## threefold-coordinated Si atom (O_3≡Si•) near the interface of SiO$_2$ on polar 4H-SiC faces, 4.6 Å inside the amorphous SiO$_2$ layer from interface 1, which it forms with the Si face ((0001)) of 4H-SiC
DFT-HSE06 results
remark: one site in one model; this method missed its lab check
vertical level above valence band of 4H-SiC (charge -1 to 0): 1.63 eV
relaxation energy after the vertical transition (charge -1 to 0): 1.48 eV
mass-weighted displacement ΔQ between the charge states (0/-1): 2.3 amu^½ Å